r2SCAN predicts that chalcopyrite magnesium germanium diphosphide has a theoretical density of 2.99 g/cm3 and a crystal binding energy relative to isolated atoms of 3.49 eV/atom. Measurements on MgGeP2 (sphalerite, F-43m) find a density of 2.92 g/cm³ (298 K, X-ray).
r2SCAN predicts that RhTe [P63/mmc] has a theoretical density of 9.58 g/cm3, a crystal binding energy relative to isolated atoms of 4.20 eV/atom and a total DOS at the Fermi energy of 0.58 per eV per atom.
r2SCAN predicts that KSr2Nb3O10 [Cmcm] has a theoretical density of 4.68 g/cm3, an energy relative to the most stable decomposition products of 5 meV atom⁻¹ and a crystal binding energy relative to isolated atoms of 6.32 eV/atom.
PBE predicts that Ti3MoC4 [I4/mmm] has a theoretical density of 5.88 g/cm3, an energy relative to the most stable decomposition products of -5 meV atom⁻¹, a crystal binding energy relative to isolated atoms of 7.36 eV/atom and a total DOS at the Fermi energy of 0.30 per eV per atom.
r2SCAN+rVV10 gives BaIn2Te4 [C222] a theoretical density of 5.27 g/cm3, an energy relative to the most stable decomposition products of 102 meV atom⁻¹ and a crystal binding energy relative to isolated atoms of 3.36 eV/atom.
r2SCAN gives Cs2Pt [P63/mmc] a theoretical density of 6.71 g/cm3, an energy relative to the most stable decomposition products of 66 meV atom⁻¹ and a crystal binding energy relative to isolated atoms of 2.43 eV/atom.
r2SCAN predicts that ReTcP [Pnma] has a theoretical density of 12.93 g/cm3, an energy relative to the most stable decomposition products of 15 meV atom⁻¹, a crystal binding energy relative to isolated atoms of 6.14 eV/atom and a total DOS at the Fermi energy of 0.48 per eV per atom.
r2SCAN gives PdSiS [P2_13] a theoretical density of 5.61 g/cm3 and a crystal binding energy relative to isolated atoms of 4.43 eV/atom.
r2SCAN+rVV10 gives Cs2CdH4 [I4/mmm] a theoretical density of 4.61 g/cm3, an energy relative to the most stable decomposition products of 77 meV atom⁻¹ and a crystal binding energy relative to isolated atoms of 1.95 eV/atom.
r2SCAN gives PbB2O3F2 [P31m] a theoretical density of 6.24 g/cm3, an energy relative to the most stable decomposition products of -24 meV atom⁻¹ and a crystal binding energy relative to isolated atoms of 5.78 eV/atom.
r2SCAN+U+rVV10 gives Cs2MnCrBr6 [I4/mmm] a theoretical density of 4.57 g/cm3.
r2SCAN gives CaGaAl [P-6m2] a theoretical density of 3.32 g/cm3, an energy relative to the most stable decomposition products of 41 meV atom⁻¹, a crystal binding energy relative to isolated atoms of 3.28 eV/atom and a total DOS at the Fermi energy of 0.41 per eV per atom.
r2SCAN predicts that scheelite-type yttrium orthoarsenate [I4_1/a] has a theoretical density of 5.41 g/cm3, an energy relative to the most stable decomposition products of 7 meV atom⁻¹ and a crystal binding energy relative to isolated atoms of 5.67 eV/atom. In the lab, YAsO4 (chernovite, I41/amd) shows a density of 4.866 g/cm³ (single crystal, calculated from X-ray cell).
r2SCAN predicts that Li2In3 [P4/mbm] has a theoretical density of 5.60 g/cm3, an energy relative to the most stable decomposition products of 136 meV atom⁻¹, a crystal binding energy relative to isolated atoms of 2.26 eV/atom and a total DOS at the Fermi energy of 0.33 per eV per atom.
r2SCAN gives LaGaGe7 [Amm2] a theoretical density of 5.67 g/cm3, an energy relative to the most stable decomposition products of 115 meV atom⁻¹, a crystal binding energy relative to isolated atoms of 3.94 eV/atom and a total DOS at the Fermi energy of 0.27 per eV per atom.
r2SCAN+D4 gives Ge2ICl7 [Cm] a theoretical density of 2.66 g/cm3.